formula  symmetry  system  theory  remark  result
bare Rh(111)  -  ordered monolayer of the thiol C11H25NS (R-SH → RS* + ½ H2, R = 11-aminoundecyl), 4.02 molecules per nm², 1 per cell  r2SCAN+rVV10 on rev-vdW-DF2 geometries  this kind of calculation missed its lab check; such changes were mostly too negative  change in work function on coating -2.51 eV
hexagonal La<sub>2</sub>O<sub>3</sub>  -  Co-on-La substitution, charge -1, spin 3/2, about C3v symmetry, nucleus: La with 7 O at 2.37 to 2.84 Å, 3.92 Å from the atom with the most spin, mean of 6 alike  DD-PBE0 on HSE06 geometries  hardly checked against measurements for such a metal; the isotropic part lacks core polarization  isotropic ¹³⁹La hyperfine coupling a 2.35 MHz; axial ¹³⁹La hyperfine coupling b (A∥ = a + 2b) 0.33 MHz
InAl<sub>7</sub>N<sub>8</sub>  Cm, monoclinic  Re-on-Al substitution, ordered compound, not a random alloy, Wyckoff site 4b, 4 × N at d<sub>avg</sub> = 1.90 Å  HSE06  -  emission width at 300 K (electron capture at charge +2) 0.58 eV
bare Pt(111)  -  ordered monolayer of the phosphonic acid C11H25O3P (R-PO(OH)2 → RPO3H* + ½ H2, R = undecyl), 5 molecules per nm², 1 per cell  r2SCAN+rVV10 on rev-vdW-DF2 geometries  this kind of calculation missed its lab check; such changes were mostly too negative; includes a rearrangement of the surface  change in work function on coating -2.22 eV
NiSi<sub>2</sub>  Fm-3m, cubic  Na solute, chemical potentials bounded by the elemental phases or spontaneous vacancy formation, competing compounds not considered  PBEsol on r2SCAN geometries  the same calculation in r2SCAN missed its lab check  equilibrium activation energy of diffusion by Si vacancies, from its most stable site (Ni-rich) 1.35 eV; equilibrium activation energy of diffusion by Si vacancies, from its most stable site (Si-rich) 2.02 eV
Pt(111)/wz-Al<sub>0.67</sub>Sc<sub>0.33</sub>N(0001)/Pt(111) heterostructure under short-circuit conditions  -  8 cation planes thick, ordered alloy with zigzag chains of the rarer cation, fcc Pt strained to fit the film, abrupt single-domain model, with Ti in place of the metal of the electrode's first plane at its top interface, polarized toward the top interface, planes counted from the interface that the polarization points away from  r2SCAN+rVV10  not checked against measurements; an electrode reconstructed  mean cation Bader charge in cation plane 1 2.23 e; mean cation Bader charge in cation plane 2 2.23 e; mean cation Bader charge in cation plane 3 2.23 e; mean cation Bader charge in cation plane 4 2.23 e; mean cation Bader charge in cation plane 5 2.23 e; mean cation Bader charge in cation plane 6 2.23 e
amorphous In-Ga mixed oxide with a molar In-to-Ga ratio of 2:1  -  O atom (bonded to 2 In and 1 Ga; 3.23 Å from the defect) at interstitial H (charge +1; as a hydroxyl; nearest metals In at 2.3 Å, In at 2.5 Å, In at 2.8 Å, In at 2.8 Å and In at 2.8 Å)  r²SCAN  such values missed their lab check; a learned potential made the glass  quadrupole coupling C_Q of ¹⁷O 3.68 MHz; field-gradient asymmetry η 0.42
rhombohedral LaAlO3  R-3c  N on O's site next to interstitial H, charge 0, C1 symmetry, local vibrational mode: the highest of 2, mainly a stretch of N-H  r²SCAN  -  harmonic wavenumber 3575 cm-1; harmonic wavenumber (D in place of the defect's H) 2605 cm-1; harmonic wavenumber (¹⁵N in place of ¹⁴N at the defect's N) 3567 cm-1